With RPBE//r²SCAN+rVV10, we obtain for the removal of one surface atom as GeCl2(g) on Ge(100)-p(2×2) + 1.6 HCl/nm², adsorbed on the bare buckled-dimer surface (1.28 nm² supercell) (remark: not checked against measurements; an upper bound) a ΔE_removal at the most favorable site found, with any ligands drawn from the surface of 2.45 eV.
With r²SCAN+rVV10, we obtain for single Ti atom on free-standing monolayer 1H-MoS2 with a V_MoS3 vacancy complex (one Mo and three neighbouring S, cut from the upper face) (adsorbed from above, 77-atom sheet supercell) an E_HOMO − E_vac (atom side) of -5.97 eV and an energy of the lowest unoccupied state referenced to the atom-side vacuum level of -5.50 eV.
With r²SCAN, we obtain for Co diffusing by the vacancy mechanism in osmium [P63/mmc] (substitutional on the Os site, paired with V_Os) a Bader charge on Co at the saddle point of 0.22 e, a magnetic moment of Co at the transition state of 1.13 μ_B, a relaxation volume at the saddle point of -4.5 Å^3 and a closest Co-Os contact in the saddle-point configuration of 2.40 Å.
Calculations on Co(CO)3(NO) on clean Co(0001) (undissociated, 1.19 molecules/nm²) with rev-vdW-DF2 yield a shortest N-Co bond length between adsorbate and surface of 1.79 Å.
Calculations on [La(C2H3O2)(H2O)8]²⁺(aq) (tricapped trigonal prismatic, singlet, ligand bound by 1 carboxyl O; ligand, in any protonation state: acetate) with B3LYP-D4/C-PCM with 12 explicit outer waters yield a mean coordination bond length ⟨La–O(carboxyl)⟩ of 2.628 Å, a d_avg(La–OH₂) of 2.673 Å, a total number of HBs donated to the outer solvating waters of 11 and a number of hydrogen bonds accepted from outer-sphere water molecules of 5.
Calculations on Au replacing Si in sinoite (disilicon dinitride oxide) with r²SCAN with HSE06 band edges yield a lowest stable defect charge state of -5 e.
Calculations on a surface Si atom (bonded to 4 Ni and Si, and to C of the adsorbate; 0.1 Å above the adsorbate-free surface's top heavy atom) beside intact adsorbed MgCp2 on bare NiSi(010), in the setting Pnma, whose b is the shortest axis (coverage 0.89 per nm²) with r²SCAN ΔSCF on r²SCAN+rVV10 geometries (remark: its lab check passed, but had no case like this; the thin slab distorts; the surface is metastable, as it has a lower form; partly dissociated, with a bond stretched by over 18%; at best metastable, as a reacted form is lower) yield a Si 2p3/2 core-level binding energy relative to EF (calibrated against one experimental peak) of 99.59 eV, a ΔBE(Si 2p3/2) vs. the substrate peak of 0.03 eV, an initial-state contribution to the substrate-referenced silicon 2p3/2 binding-energy shift of 0.08 eV and a relaxation contribution to the Si 2p3/2 chemical shift with respect to the substrate peak of -0.05 eV.
With PBEsol on r²SCAN+rVV10 geometries, we obtain for a (110) superlattice of rutile TiO2 and GeO2 (2 and 1 cation planes in turn, stress-free, space group Cmmm, the ideal rutile cell's axes a ≤ b) (remark: not checked against measurements) an average Born effective charge of O along the a axis of -2.71 e, a ⟨Z*bb⟩ of O of -2.71 e and an average c-axis Born charge of oxygen of -3.30 e.
Calculations on the gas-phase ion-pair dissociation e⁻ + SbClBr2 → SbBr2⁺ + Cl⁻ + e⁻ with CCSD(T)//ωB97X-D3(BJ) (remark: not checked against measurements) yield a thermodynamic threshold energy at 0 K of 7.83 eV.
With PBE0-D3(BJ) on r²SCAN+rVV10 geometries, we obtain for the reaction Si-O + NH3 → Si-NH2 + H-O of one molecule with one Si-O bond in porous organosilicate glass (SiCOH) with two methyl groups to three Si (modelled as Si27C18O45H54) (at one 1.62 Å bond picked as typical, with the attacked Si bonded to 3 O and 1 C, and the leaving O to 2 Si at an angle of 152° to the bond) (remark: barely checked against measurements; the glass is a bond-switching model; probably about 0.2 eV too low, to judge by coupled cluster on molecules) an E(TS) − E(free molecule) − E(empty glass) of 1.60 eV and a ΔE‡ relative to the molecule's lowest minimum beside the bond of 1.98 eV.
With PBEsol, we obtain for GdScO3 crystallized in a perovskite lattice ((001) thin film, -1% in-plane biaxial strain, P21/m, pseudocubic setting with a ≤ b, single domain, clamped cell, 0 K) (remark: not checked against measurements) a directionally averaged static relative permittivity εr of 25.4, a total (electronic + ionic) out-of-plane dielectric constant of 26.1, a zero-frequency relative permittivity along a of 22.5, an εb(0) of 27.7 and an εc(0) of 26.0.
Calculations on CH3CHCHC adsorbed on Al-terminated RuAl(100) with rev-vdW-DF2 yield a minimum adsorbate–surface C–Al distance of 1.93 Å, a minimum adsorbate–surface C–Ru distance of 2.27 Å, a r_max(C–C), adsorbate-internal bonds of 1.53 Å and a maximum C–H bond distance in the adsorbate of 1.11 Å.